Calculations on HfTaNb4 (P4/mmm) with anisotropic Eliashberg theory in PBEsol yield a critical temperature within the anisotropic Migdal–Eliashberg formalism of 18.1 K.